formula & symmetry & system & method & remark & result \\
\hline
alpha-quartz SiO2 & P3221 & interstitial Ag, net spin 0 μB at charge +1 and 1 μB at charge 0 & r2SCAN & one charge is never the lowest (negative U); one vibration describes it poorly; such barriers missed their lab check, and real ones can be far lower & classical hole trapping barrier from configuration-coordinate potential energy curves, defect charge 0 before capture 2.19 eV \\
amorphous indium gallium zinc oxide with an atomic ratio of In:Ga:Zn = 2:1:3 & - & Zn atom (bonded to 4 O at 1.96 to 2.08 Å), quenched sample no. 1, free of defects & LAK on r2SCAN geometries & such values missed their lab check; a learned potential made the glass; the sign means little, as η is near 1 & ⁶⁷Zn C_Q 18.8 MHz \\
solid Ti(C8H14NO2)2(OiPr)2 (C8H14NO2 has SMILES CCN(CC)C(=O)C=C(C)[O-]) & - & hypothetical P21/c molecular crystal with 4 formula units in the primitive cell, packing taken from the Zr analog & r2SCAN+rVV10//rev-vdW-DF2 & the same calculation in rev-vdW-DF2 missed its lab check on differences between like compounds & static sublimation energy without vibrational contributions 183.7 kJ/mol; sublimation enthalpy at 298 K, estimated as the static lattice energy magnitude minus 2RT 178.8 kJ/mol \\
clean (010)-oriented NiSi surface (Pnma convention, b shorter than a and c) & - & O atom (bonded to H and C, and to Si of the surface) of intact adsorbed MeOH, coverage = 0.89/nm2 & r2SCAN ΔSCF on r2SCAN+rVV10 geometries & not checked against measurements; the thin slab distorts; the surface is metastable, as it has a lower form & core-level O 1s binding-energy shift (relative to O bonded to H and C in gaseous MeOH, after adding the adsorbate-free surface's work function) -0.30 eV; initial-state part of the O 1s shift (relative to O bonded to H and C in gaseous MeOH, after adding the adsorbate-free surface's work function) 3.44 eV; final-state (screening) part of the O 1s shift (relative to O bonded to H and C in gaseous MeOH, after adding the adsorbate-free surface's work function) -3.74 eV \\
CHC(O)O* → CC(O)O* + H* on Ir(211) & - & - & rev-vdW-DF2 & the saddle has no imaginary mode on a rigid slab; the saddle is mainly another motion than the bond's breaking & C-H bond length in the transition state (breaking bond) 1.17 Å; Q$_{ads}$^TS (Bader, net) -0.73 e; ZPE correction to the forward barrier -0.07 eV \\
amorphous InGaZnO$_4$ cooled from the melt at 3 K/ps & - & O atom (bonded to 1 In, 2 Ga and 1 Zn; 4.00 Å from the defect) at interstitial H (charge -1; as a hydroxyl; nearest metals Zn at 2.2 Å, In at 2.6 Å, Ga at 2.6 Å, In at 2.7 Å and In at 2.8 Å) & r2SCAN & not checked against measurements; a learned potential made the glass; metals trap two of the electrons, and in HSE06 such forms are almost never as stable as charge +1; includes a lasting rearrangement of the glass; without the cell's charged background, about 0.2 eV higher per unit of positive charge; with the core hole its sign may differ & initial-state O 1s core-level shift (CLS) from the mean O binding energy in the defect-free film 0.16 eV; initial-state O 1s core-level shift (CLS) from the same atom's binding energy in the pristine structure 0.05 eV \\
Ru(C$_2$H$_5$)* + O* -> Ru(CH$_3$CH)* + OH* on Ru (10-11) & - & - & rev-vdW-DF2 & the barrier may be too low, as DFT didn't follow the whole path & C-H bond length in the transition state (breaking bond) 1.57 Å; hydrogen-oxygen distance in the activated complex (bond being formed) 1.17 Å; modulus of the imaginary harmonic frequency of the transition structure on a rigid slab 1061 cm⁻¹; Q$_{ads}$^TS (Bader, net) -0.61 e; ZPE correction to the forward barrier -0.17 eV \\
monoclinic HfO2 & P21/c & Ti on Hf's site, in its lowest form at each charge & DD-r2SCAN & not checked against measurements & E(0/+1) - E$_{VBM}$ 0.81 eV; pressure coefficient of the (+1/0) charge transition level with respect to the valence band edge 4 meV/GPa; d(E$_C$ − E$_T$)/dp, +1/0 level 4 meV/GPa \\